cubic Yb4As3 in I-43d
functional: DFT-r2SCAN
plasma frequency: 0.66 eV
Fermi velocity v_F (rms): 0.41 ×10⁵ m/s
product of electrical resistivity ρ and carrier mean free path λ: 74.4 ×10⁻¹⁶ Ω m²
current spin polarisation P: -23 %